r2SCAN run on ZnPtRh2O6 (Cmmm, no. 65) finished: magnetic moment = 0.16 μB/atom
r2SCAN run on BaCuIrO5 (P-1, no. 2) finished: magnetic moment = 0.05 μB/atom
r2SCAN run on La4Rh2Zn5 (P2/m, no. 10) finished: electrons per atom (filled shells, Zn 3d) = 10, band centre from the Fermi level (filled shells, Zn 3d) = -7.30 eV
r2SCAN run on FeCo6Rh (Amm2) finished: nearest neighbours (Co–Co) = 2.48 Å, nearest neighbours (Fe–Co) = 2.48 Å, nearest neighbours (Co–Rh) = 2.52 Å
HSE06 run on LiNiInF6 (P42nm, no. 102) finished: sizes of the largest moments within atomic spheres (Ni) = 1.77 μB
r2SCAN run on Pd4GaAl3 (R-3m) finished: electrons per atom (filled shells, Al 3p) = 2.1, band centre from the Fermi level (filled shells, Al 3p) = -4.38 eV
r2SCAN run on CeAuZn (Pnma, no. 62) finished: elastic constant (C44) = 35.7 GPa, elastic constant (C55) = 17.6 GPa, elastic constant (C66) = 21.5 GPa
r2SCAN+rVV10 run on K2TbDySe4 (P2/m, no. 10) finished: electron mass (along b) = 0.46 m_e, electron mass (at 2° from a) = 0.47 m_e, electron mass (at 2° from the normal to the ab plane) = 0.72 m_e
r2SCAN run on Sc4GaSbN (Cmcm) finished: net spin moment (with spin-orbit coupling) = 0.79 μB per formula unit
r2SCAN run on Li2LaGdF8 (I-4, no. 82) finished: site moments (Gd) = 6.87 μB
r2SCAN run on CaCu2GaSi (Imm2, no. 44) finished: states at the Fermi level = 0.35 per eV per atom
r2SCAN run on HfNbCu (P4/nmm, no. 129) finished: mean Bader charge (Hf) = 1.04 e, mean Bader charge (Nb) = -0.29 e, mean Bader charge (Cu) = -0.75 e
r2SCAN+rVV10 run on Fr3As2Br9 (P-3m1, no. 164) finished: hole mass (in the ab plane) = 2.7 m_e, hole mass (along c) = 0.58 m_e
r2SCAN run on Ac2PtZn3 (Pmm2, no. 25) finished: plasma frequency = 3.66 eV, rms Fermi velocity = 4.39 ×10⁵ m/s, resistivity times mean free path = 18.1 ×10⁻¹⁶ Ω m², lowest plasma frequency = 3.16 eV, highest plasma frequency = 4.00 eV, resistivity times mean free path along best axis = 14.7 ×10⁻¹⁶ Ω m²
r2SCAN run on Y2Ni3IrGa4 (P-4m2) finished: bulk modulus = 131 GPa
r2SCAN shifted to the HSE06 gap with spin–orbit coupling run on RbTlIBr (P4/mmm, no. 123) finished: refractive index at 589 nm (across c) = 2.02, refractive index at 589 nm (along c) = 2.26
r2SCAN run on RaGa2GeS6 (P1, no. 1) finished: electron effective mass = 1.50 m_e
r2SCAN+rVV10 run on MgPTe3 (R-3, no. 148) finished: electron density of states mass = 2.7 m_e, effective density of conduction states at 300 K = 1.1e+20 per cm³, distance to the next conduction band = 0.17 eV, hole mass = 0.84 m_e, hole density of states mass = 3.9 m_e, effective density of valence states at 300 K = 2e+20 per cm³
r2SCAN run on ZrTa3Co2 (Fmm2, no. 42) finished: bulk modulus = 205 GPa
r2SCAN run on Th2Hg (I4/mcm) finished: field gradient Vzz (Th) = -45.5 ×10²¹ V/m², field gradient's asymmetry (Th) = 0.03, quadrupole coupling size (Th) = 3425 MHz, highest NQR line (Th) = 1027 MHz
HSE06 run on LiV3O8 (P21/m, no. 11) finished: calculated least direct gap = 3.33 eV, calculated band gap with spin-orbit coupling = 2.97 eV
r2SCAN run on AgCuF3 (C2/c, no. 15) finished: electron effective mass = 5.00 m_e
r2SCAN run on LiCu2F5 (Cmcm, no. 63) finished: energy above hull = 49 meV/atom, cohesive energy = 3.84 eV/atom, density = 3.98 g/cm³
r2SCAN+rVV10 shifted to the HSE06 gap run on C20H10O18Sm2 (P-1) finished: refractive index at long wavelengths = 1.79, electronic permittivity = 3.22, refractive index at 589 nm = 1.84, birefringence at long wavelengths = 0.266, birefringence at 589 nm = 0.307, Abbe number = 21